Simulation summary

wurtzite AlN containing 25 at.% scandium relative to total cations, Al₃₆Sc₁₂N₄₈ SQS (one configuration), (0001) film strained biaxially by +2%, homogeneous +P to -P or reverse switching through the layered hexagonal structure
functional: PBEsol
remark: not checked against measurements
polarisation switching barrier: 118.8 meV per formula unit
end-point energy difference of the switching path (final minus initial) at fixed dopant arrangement: 3.2 meV per formula unit

wurtzite GaN with Zn on 25% of the cation sites and Nb on 12.5% of the cation sites, stress-free, one quasi-random Ga30Zn12Nb6N48 cell, uniform polarization reversal through the layered hexagonal structure
functional: HSE06 on r2SCAN+rVV10 geometries
remark: not checked against measurements
polarisation switching barrier: 280.4 meV per formula unit